First-principles data

Zr4ZnSnC2 in P-6m2, on the lattice of Ta4ZnSnC2
functional: r2SCAN
density of states within about 0.2 eV of the Fermi energy: 0.572 states/eV per atom

SmYCo in Immm, +1% biaxial strain in the (100) plane
functional: PBEsol
remark: doubtful
density of states within about 0.2 eV of the Fermi energy: 3.678 states/eV per atom
spin polarisation in the vicinity of the Fermi level: 77.81 %
max. atomic spin moment ms: 5.545 μ_B
E_strained − E_unstrained: 0.834 meV atom⁻¹
mean in-plane normal stress in the tension-positive convention: 0.600 GPa

HfWTi2Si4 in Pmm2, at 12 GPa
functional: r2SCAN
density of states within about 0.2 eV of the Fermi energy: 0.389 states/eV per atom

Mn4Fe2GeSi in P-4m2
functional: PBEsol
remark: doubtful
density of states within about 0.2 eV of the Fermi energy: 0.397 states/eV per atom
spin polarisation in the vicinity of the Fermi level: 66.21 %
max. atomic spin moment ms: 2.374 μ_B

Zr4O2SbS in P-6m2, +2.25% shear strain between [0001] and [1-100]
functional: LDA
density of states within about 0.2 eV of the Fermi energy: 0.508 states/eV per atom

NbMo2Se2Te4 in P3m1
functional: r2SCAN
density of states within about 0.2 eV of the Fermi energy: 0.488 states/eV per atom

Cu3Se2 in R32, +3.6% biaxial strain in the (0001) plane, other dimensions held
functional: HSE06
density of states within about 0.2 eV of the Fermi energy: 0.618 states/eV per atom

Bi4As3Se in Pm
functional: r2SCAN
density of states within about 0.2 eV of the Fermi energy: 0.372 states/eV per atom
modulus of rigidity (Hill average): 12.72 GPa
aggregate Young's modulus Y (VRH): 34.34 GPa
Poisson's ratio νH in the Hill approximation: 0.349
longitudinal sound velocity vl (polycrystalline): 2.573 km s⁻¹
transverse wave speed cT in a polycrystalline solid: 1.238 km s⁻¹